Li5Sc4NbRh4HgSn5 (space group I-4) was studied in r2SCAN, where its shear modulus of elasticity equals 60 GPa and its Young's modulus E equals 151 GPa.
trigonal Fe$_{4}$Mn$_{3}$Si$_{3}$TiV (space group P3m1, trigonal) was studied in r2SCAN, where its shear modulus of elasticity equals 161 GPa and its Young's modulus E equals 388 GPa.
Within r2SCAN, orthorhombic La$_{2}$Li$_{2}$O$_{8}$PdPt$_{3}$ (space group Pmm2, orthorhombic) is found to have a shear modulus of elasticity of 57 GPa and a Young's modulus E of 153 GPa.
Within r²SCAN+U, tetragonal CuMg$_{3}$O$_{4}$ (space group I4/mmm, tetragonal) is found to have a shear modulus of elasticity of 108 GPa and a Young's modulus E of 267 GPa.
trigonal NTe$_{2}$Zr$_{2}$ (space group P$\bar{3}$m1, trigonal) was studied in r2SCAN, where its shear modulus of elasticity equals 19 GPa and its Young's modulus E equals 49 GPa.
Within r²SCAN+rVV10, rhombohedral Te$_{4}$Y$_{3}$ (space group R$\bar{3}$m, rhombohedral) is found to have a shear modulus of elasticity of 18 GPa and a Young's modulus E of 46 GPa.
rhombohedral Al$_{2}$C$_{3}$Y$_{2}$ (space group R$\bar{3}$m, rhombohedral) was studied in r2SCAN, where its shear modulus of elasticity equals 115 GPa and its Young's modulus E equals 273 GPa.
BHf$_{2}$Te MAX phase was studied in r²SCAN+rVV10, where its shear modulus of elasticity equals 96 GPa and its Young's modulus E equals 232 GPa.
Bi4Te (space group P-3m1) was studied in PBEsol, where its shear modulus of elasticity equals 21 GPa and its Young's modulus E equals 54 GPa.
orthorhombic Nb$_{3}$Ti (space group Immm, orthorhombic) was studied in r2SCAN, where its shear modulus of elasticity equals 29 GPa and its Young's modulus E equals 81 GPa. When Ti0.25Nb0.75 (alloy, Im-3m) is measured, the Young's modulus is 104 GPa (298 K, dynamic impact).
Within r2SCAN, rhombohedral FeZn$_{3}$ (space group R$\bar{3}$m, rhombohedral) is found to have a shear modulus of elasticity of 56 GPa and a Young's modulus E of 144 GPa.
rhombohedral Sc$_{2}$YZr (space group R$\bar{3}$m, rhombohedral) was studied in PBEsol, where its shear modulus of elasticity equals 26 GPa and its Young's modulus E equals 68 GPa.